Calculated properties

r2SCAN gives Pd5SiSb (space group P4/mmm, no. 123) a states at the Fermi level per eV per atom of its element (Pd 4d) of 0.24, a states at the Fermi level per eV per atom of its element (Si 3p) of 0.13, a states at the Fermi level per eV per atom of its element (Sb 5s) of 0.043 and a states at the Fermi level per eV per atom of its element (Sb 5p) of 0.72.